Computed values

Within PBEsol, ScInN2 in R-3m (+3% biaxial strain in the (10-10) plane) is found to have a volume per atom of 12.4 Å³/atom. Ge6 Se1 Te5 in Cm, no. 8 was studied in PBEsol, where its θD from the mean sound velocity equals 255.5 K. Mo1 Ni1 P1 in P-62m, no. 189 was studied in PBEsol, where its average DOS within approximately ±0.2 eV of the Fermi level equals 0.711 states/eV per atom. Within r²SCAN, Cl6 Sn1 Tl2 in Fm-3m, no. 225 is found to have a conduction-band effective mass of 0.48 m₀.